DFT results

## trigonal ScAgP2Se6 in P-31c, No. 163, N at the Se position, under the most favorable growth conditions for the defect
r²SCAN+rVV10 with HSE06 band edges results
formation energy ΔEf with the Fermi level at the center of the bandgap: 1.32 eV